Calculated properties

rev-vdW-DF2 + harmonic transition-state theory run on near-surface C out-diffusion in Pd(111), 1.7 at./nm² of C, subsurface-to-surface migration between the most stable sites, starting depth up to 2.15 Å finished: log₁₀(k/s⁻¹) at 200 °C = 2.5, log₁₀(k/s⁻¹) at 300 °C = 4.3, log₁₀(k/s⁻¹) at 400 °C = 5.6